Formula  System  Theory  Remark  ΔE_rem (minimum over sites found, any ligands supplied by the surface) [eV]
initially clean Ag(111) after adsorption of 3.5 Cl atoms per nm²  removal of one surface atom as AgCl(g), surface area of 0.86 nm² per cell  rev-vdW-DF2//r2SCAN+rVV10  not checked against measurements; an upper bound  3.15
Si(111) with top-site H termination (one H per top Si atom) and 5.2 I per nm² substituted for H  removal of one surface atom as SiI(g), surface area of 1.15 nm² per cell  RPBE//r2SCAN+rVV10  not checked against measurements; an upper bound  4.57
initially bare NiAl(110), after adsorbing 13.0 Br per nm²  removal of one surface atom as Ni(g), 0.92 nm² cell  r2SCAN+rVV10  not checked against measurements; a rebuilt layer, which a real surface needn't reach; an upper bound  5.22
amorphous HfO2 with 6.7 OH/nm² after adsorption of 1.7 HCl/nm²  removal of one surface atom as H2O(g), surface area of 1.20 nm² per cell  r2SCAN+rVV10  not checked against measurements; an upper bound; one patch of a glass that a learned potential made  1.24
reconstructed fluorinated wurtzite ZnO(10-10) surface bearing F, after replacement of 2.2 O atoms per nm² with 2 F each  removal of one surface atom as ZnF2(g), surface area of 1.34 nm² per cell  r2SCAN+rVV10  not checked against measurements; a rebuilt layer, which a real surface needn't reach; an upper bound  3.22
rearranged form of fluorinated rutile TiO2(110), with terminal F and bridging F, after adsorbing 3.5 HF per nm²  removal of one surface atom as H2O(g), 1.15 nm² cell  rev-vdW-DF2//r2SCAN+rVV10  not checked against measurements; a rebuilt layer, which a real surface needn't reach; an upper bound; sensitive to the slab's thickness  1.15
4H-SiC(0001), with one H on each top Si atom, after adsorbing 4.1 HCl per nm²  removal of one surface atom as CCl4(g), surface area of 0.98 nm² per cell  r2SCAN+rVV10  not checked against measurements; a rebuilt layer, which a real surface needn't reach; an upper bound; on the hexagonally stacked one of this polytype's two terraces  11.69
initially bare amorphous InGaZnO4, after replacing 3.4 O per nm² by 2 F each  removal of one surface atom as InF3(g), 1.16 nm² cell  HSE06//r2SCAN+rVV10  not checked against measurements; a rebuilt layer, which a real surface needn't reach; an upper bound; one patch of a glass that a learned potential made  6.14